Calculated properties

r²SCAN run on Ag2CuAuGa8 (I4/mmm) finished: density = 7.823 g/cm³, mean distance to the nearest neighbour = 2.534 Å, lattice constant a = 5.956 Å, lattice constant c = 12.37 Å, mean distance from Cu to its 8 nearest neighbours = 2.494 Å, mean distance from Au to its 8 nearest neighbours = 2.642 Å
r2SCAN+SOC run on K2AgSb (Cmcm), -1.5% [100] uniaxial strain finished: energy relative to the unstrained cell = 0.935 meV/atom, uniaxial stress, positive in tension = -0.590 GPa
HSE06 run on Sc2Ni3Pt (R-3m) finished: volume = 14 Å³ per atom
HSE12s+SOC run on YCoAl5 (P4/mmm) finished: calculated band gap = 0.0 eV
GGA-PBEsol run on ZnSiN2 (zinc silicon nitride) (I-42d) (remark: without LO-TO splitting) finished: top optical phonon = 879 cm⁻¹
PET-MAD-S 1.6+D3(BJ) (machine-learned potential) run on MgBi2F12 (P-1) finished: volume = 14 Å³ per atom
HSE06 run on NbWS2Te2 (P3m1) finished: density of states within about 0.2 eV of the Fermi level = 0.489 states/eV per atom
PBE0 run on Sr3VPO8 (R3m), at 2.5 GPa finished: calculated smallest direct gap = 6.540 eV